hcp Ru; PET-OMat-S (machine-learned potential) (remark: without LO-TO splitting); highest Γ-point phonon frequency 246 cm⁻¹
Si3H10Cl2N2O4 in P-1, No. 2; rVV10 (remark: without LO-TO splitting); highest Γ-point phonon frequency 3369 cm⁻¹
Ti6Ga2C in P4/mmm, No. 123; PET-OMat-S (machine-learned potential) (remark: without LO-TO splitting); highest Γ-point phonon frequency 694 cm⁻¹
AgZn2ScSe4 in Pm; PET-OMat-S (machine-learned potential) (remark: without LO-TO splitting); highest Γ-point phonon frequency 284 cm⁻¹
SrCaMgPAs in Cmc21; PBEsol (remark: without LO-TO splitting); highest Γ-point phonon frequency 339 cm⁻¹
LaAuO2 in Pnnm; MACE-MPA-0 (machine-learned potential) (remark: without LO-TO splitting); highest Γ-point phonon frequency 535 cm⁻¹
Ni5Ir in P4/mmm, No. 123; MACE-MPA-0 (machine-learned potential) (remark: without LO-TO splitting); highest Γ-point phonon frequency 256 cm⁻¹
Hf2GeSiO8 in P-4m2, No. 115, +1% biaxial strain in the (001) plane; PBEsol (remark: without LO-TO splitting); highest Γ-point phonon frequency 835 cm⁻¹
Cd6S2Se3Te in Cm; MACE-MPA-0 (machine-learned potential) (remark: without LO-TO splitting); highest Γ-point phonon frequency 238 cm⁻¹
SnGeSc4Se8 in R3m; MACE-MPA-0 (machine-learned potential) (remark: without LO-TO splitting); highest Γ-point phonon frequency 236 cm⁻¹
Hf3PtS7Se in P3m1; MACE-MPA-0+D3(BJ) (machine-learned potential) (remark: without LO-TO splitting); highest Γ-point phonon frequency 335 cm⁻¹
C8H20AsLiO4 in C2/c, at 3 GPa; SevenNet-l3i5+D3(BJ) (machine-learned potential) (remark: without LO-TO splitting); highest Γ-point phonon frequency 3153 cm⁻¹
TlSe-type TlS; MACE-MPA-0 (machine-learned potential) (remark: without LO-TO splitting); highest Γ-point phonon frequency 283 cm⁻¹
ScInGaTiO6 in R3, No. 146; PET-OMat-S (machine-learned potential) (remark: without LO-TO splitting); highest Γ-point phonon frequency 561 cm⁻¹
Ti2GeN in P63/mmc, No. 194; SevenNet-l3i5 (machine-learned potential) (remark: without LO-TO splitting); highest Γ-point phonon frequency 530 cm⁻¹
Mn3FeHg2Al2 in Fmmm, No. 69; MACE-MPA-0 (machine-learned potential) (remark: without LO-TO splitting); highest Γ-point phonon frequency 293 cm⁻¹